{"compound": "Ti3N2", "space_group": "No. 167", "system": "(0001) surface plane, 7.2 Å thick film", "method": "BLYP", "electronic density of states near the Fermi level (within about 0.2 eV) [states/eV per atom]": 0.925}
{"compound": "Ni2Cu3", "space_group": "No. 71", "system": "(001) surface plane, 6.2 Å thick film", "method": "revPBE", "remark": "doubtful", "electronic density of states near the Fermi level (within about 0.2 eV) [states/eV per atom]": 1.034}
{"compound": "Ru", "system": "slab model of the (0001) surface, approximately 8 Å thick", "method": "GGA-PBEsol", "electronic density of states near the Fermi level (within about 0.2 eV) [states/eV per atom]": 1.194}
{"compound": "BaTaS3", "system": "slab model of the (10-10) surface, thickness ~12 Å, Te replacing the outermost S atoms", "method": "GGA-PBE", "remark": "doubtful", "electronic density of states near the Fermi level (within about 0.2 eV) [states/eV per atom]": 0.325}
{"compound": "RhTe2", "space_group": "No. 205", "system": "(001) surface plane, 6.4 Å thick film", "method": "r²SCAN", "electronic density of states near the Fermi level (within about 0.2 eV) [states/eV per atom]": 0.888}
{"compound": "B1 YBi", "system": "(001) surface plane, 15.8 Å thick film", "method": "WC", "electronic density of states near the Fermi level (within about 0.2 eV) [states/eV per atom]": 0.146}
{"compound": "orthorhombic NiGe", "system": "(100) surface plane, 5.3 Å thick film", "method": "GGA-PBEsol", "electronic density of states near the Fermi level (within about 0.2 eV) [states/eV per atom]": 0.664}
{"compound": "ThAgPO", "space_group": "P4/nmm", "system": "(100) surface, 7.9 Å film", "method": "GGA-PBEsol", "electronic density of states near the Fermi level (within about 0.2 eV) [states/eV per atom]": 0.131}
{"compound": "Li2AgP", "space_group": "No. 194", "system": "(0001) surface plane, 11.5 Å thick film", "method": "PW91", "electronic density of states near the Fermi level (within about 0.2 eV) [states/eV per atom]": 0.069}
{"compound": "PtAs2", "space_group": "No. 164", "system": "(10-11) surface plane, 15.7 Å thick film", "method": "r²SCAN", "electronic density of states near the Fermi level (within about 0.2 eV) [states/eV per atom]": 0.433}
{"compound": "TaWMo", "space_group": "No. 107", "system": "(110) surface plane, 4.5 Å thick film", "method": "GGA-PBEsol", "electronic density of states near the Fermi level (within about 0.2 eV) [states/eV per atom]": 1.314}
{"compound": "YCu", "system": "slab model of the (110) surface, approximately 7 Å thick", "method": "GGA-PBEsol", "electronic density of states near the Fermi level (within about 0.2 eV) [states/eV per atom]": 0.882}
{"compound": "HfNbN2", "space_group": "No. 187", "system": "(11-20) surface plane, 7.6 Å thick film", "method": "GGA-PBE", "electronic density of states near the Fermi level (within about 0.2 eV) [states/eV per atom]": 0.564}
{"compound": "FePd", "space_group": "No. 166", "system": "(10-10) surface plane, 5.5 Å thick film", "method": "GGA-PBE", "electronic density of states near the Fermi level (within about 0.2 eV) [states/eV per atom]": 0.951, "electron spin polarization in an energy window around E_F [%]": -63.62, "largest on-site spin moment [μB]": 3.031}
{"compound": "MoCo2B4", "space_group": "No. 71", "method": "GGA-PBEsol", "electronic density of states near the Fermi level (within about 0.2 eV) [states/eV per atom]": 0.264}
{"compound": "Pt3Se4Te2", "space_group": "No. 12", "method": "GGA-PBE", "electronic density of states near the Fermi level (within about 0.2 eV) [states/eV per atom]": 0.275}